First-principles data

[PET-OMAD-S+D3(BJ) (machine-learned potential)] tetradymite-type Sb2SeTe2 (#166), sheet, 2-layer slab: cleaving energy = 0.72 J m-2
[MACE-MPA-0+D3(BJ) (machine-learned potential)] rhombohedral Sb2SSeTe (#160), sheet, 1L: cleaving energy = 0.41 J m-2
[PET-OMat-S+D3(BJ) (machine-learned potential)] BiSbSeTe2 (R3m), sheet, 1 layer: cleaving energy = 0.39 J m-2
[DFT (LDA)] rhombohedral TiPbCl6 (#146), sheet, 2-layer slab: cleaving energy = 0.17 J m-2
[SevenNet-0+D3(BJ) (machine-learned potential)] In2SeS (R3m), sheet, 4 layers: cleaving energy = 0.29 J m-2
[PBE+D3(BJ)] rhombohedral GaInS2 (#160), sheet, 4-layer slab: cleaving energy = 0.30 J m-2
[PET-OMat-S+D3(BJ) (machine-learned potential)] ScHO2 (Cmc21), sheet, 2 layers: cleaving energy = 1.02 J m-2
[PBE+D3(BJ)] monoclinic ZrHf2S6 (#12), sheet, 1L: cleaving energy = 0.39 J m-2